Calculations on SrTa2O6(001) on Si(110) with r2SCAN+rVV10 with HSE06 band edges yield a valence offset (film less substrate) of -4.07 eV and a conduction offset (film less substrate) of -0.386 eV. Calculations on Rh(001) on a Li2O(110) substrate with r2SCAN+rVV10 yield a spacing of 2.14 Å. Calculations on Na(111) on a Hf2S(0001) substrate with r2SCAN+rVV10 yield a work of separation of 2.02 J/m², a shortest distance across of 2.66 Å and a contact potential of -3.38 eV. With r2SCAN+rVV10 with HSE06 band edges, we obtain for P63/mmc Ho(10-10) on Ia-3 Dy2O3(110) (remark: this method failed a lab check: a barrier's change between two metals on one substrate; 4f levels left out) an electron barrier of 0.986 eV and a hole barrier of 4.51 eV. With r2SCAN with hybrid band edges, we obtain for a-Lu0.9Ti0.1O1.55 on top of GaN (remark: a learned potential made the glass) a hole barrier of 1.10 eV. Calculations on CdCN2(01-12) on a BP(110) substrate with r2SCAN+rVV10 yield a work of separation of 1.31 J/m², a shortest distance across of 1.56 Å and an interface dipole of -1.68 eV. Calculations on LaRu2(110) on a ZnSnF6(01-12) substrate with r2SCAN+rVV10 yield a shortest distance across of 2.07 Å and an interface dipole of -3.16 eV. With DFT (r2SCAN), we obtain for the RaCu2O2(001) surface (I4_1/amd, #141) a surface energy of 0.69 J/m².